compound  space group  system  method  total net spin on hafnium atoms [electrons]  total net spin on magnesium atoms [electrons]  total net spin on oxygen atoms [electrons]  total net spin on yttrium atoms [electrons]
monoclinic hafnium oxide  P21/c, monoclinic  pair made of Y replacing Hf and Mg replacing Hf (Y_Hf–Mg_Hf), charge 0, spin 1/2, about C1 symmetry  r²SCAN on HSE06 geometries  -0.02  0.00  1.02  0.00